First-principles data

## monoclinic TlNbOF₄ (C2, no. 5), (100) surface plane, 9.3 Å film
PBEsol results
surface energy: 0.09 J/m2

## tetragonal YbNi₂P₂ (I4/mmm, no. 139), (100) surface plane, 5.8 Å film
r2SCAN+rVV10 results
work function: 4.07 eV